First-principles data

crystal, space group, method, remark, result
B2 Ir1 Pt2, "P63/mmc, #194", r2SCAN meta-GGA, -, shear modulus G 73 GPa; elastic modulus 201 GPa
brownmillerite (Ca2FeAlO5), -, r2SCAN meta-GGA, -, computed E_gap 1.23 eV
Lu1 Ru2 Si2, "I4/mmm, #139", r2SCAN meta-GGA, -, calculated density 8.93 g/cm^3; ΔE vs. competing phases -110 meV atom⁻¹; cohesive energy (E_coh) 6.18 eV per atom; electronic DOS g(E_F) 0.43 per eV per atom
SrLaNbVO6, Pc, HSE06 hybrid DFT, -, V/N 12.8 Å^3/atom
Ce1 Ru2 Zn5, "Immm, #71", r2SCAN meta-GGA, -, formation enthalpy -0.18 eV per atom
V2O(PO4), I41/amd, r2SCAN+U, -, calculated density 3.92 g/cm^3; ΔE vs. competing phases -40 meV atom⁻¹; electronic DOS g(E_F) 0.06 per eV per atom
Be2 H6 Mg1, "C2/c, #15", r2SCAN meta-GGA, -, computed E_gap 5.29 eV
Pt2CuB2, P63/mmc, r2SCAN meta-GGA, -, V/N 11.6 Å^3/atom
MgB2C2, Pnma, r2SCAN meta-GGA, -, calculated density 2.43 g/cm^3; ΔE vs. competing phases 37 meV atom⁻¹; cohesive energy (E_coh) 6.05 eV per atom
chalcopyrite CuBSe2, "I-42d, #122", r2SCAN meta-GGA, -, calculated density 5.71 g/cm^3; ΔE vs. competing phases 42 meV atom⁻¹; cohesive energy (E_coh) 3.97 eV per atom
Mg2MnH6, I4/mmm, r2SCAN meta-GGA, -, V/N 7.5 Å^3/atom
Ca1 I4 Sr1, "I-4m2, #119", r2SCAN+rVV10, -, calculated density 3.94 g/cm^3; cohesive energy (E_coh) 3.49 eV per atom
P2 Ti1 W1, "P-6m2, #187", GGA-PBE, -, calculated density 8.19 g/cm^3; cohesive energy (E_coh) 5.99 eV per atom; electronic DOS g(E_F) 0.17 per eV per atom
Ag1 Sc2 Zr1, "P4/mmm, #123", r2SCAN meta-GGA, -, V/N 21.9 Å^3/atom
SrPt2Ge2, I4/mmm, r2SCAN meta-GGA, -, calculated density 10.41 g/cm^3; ΔE vs. competing phases 33 meV atom⁻¹; cohesive energy (E_coh) 5.01 eV per atom; electronic DOS g(E_F) 0.47 per eV per atom
Ba1 F6 Rb1 Y1, "P-6, #174", HSE06 hybrid DFT, -, computed E_gap 8.81 eV
Be1 Fe3 Zr2, "P63/mmc, #194", r2SCAN meta-GGA, -, V/N 14.1 Å^3/atom
Ni3 S4 Tl2, "Fddd, #70", GGA-PBE, -, net magnetic moment μ 0.00 μB per atom
Cu2 Eu1, "Imma, #74", r2SCAN meta-GGA, -, largest local moment 6.76 Bohr magnetons; saturation magnetisation μ_0M_s 1.45 T; modulus of the electron spin polarization P(E_F) 43 %; magnetic energy difference ΔE = E_other − E_FM (lowest-energy other order) 8 meV per magnetic atom
Fe5 O9 Pb2, "P-3m1, #164", r2SCAN meta-GGA, -, calculated density 6.15 g/cm^3; ΔE vs. competing phases 70 meV atom⁻¹; cohesive energy (E_coh) 4.89 eV per atom; electronic DOS g(E_F) 0.52 per eV per atom
Cr2 Cu1 O8 Rb1, "C2/m, #12", r2SCAN meta-GGA, the magnetic order is undecided, largest local moment 1.01 Bohr magnetons; saturation magnetisation μ_0M_s 0.13 T; magnetic energy difference ΔE = E_other − E_FM (lowest-energy other order) 0.0 meV per magnetic atom
B2 Nb3 Ru5, "P4/mbm, #127", r2SCAN meta-GGA, -, V/N 13.3 Å^3/atom
GdCoNi3B, Cmmm, r2SCAN meta-GGA, the magnetic order is undecided, net magnetic moment μ 0.00 μB per atom
Cr1 H1 Mn1 O4, "P21, #4", r2SCAN+rVV10, -, formation enthalpy -2.00 eV per atom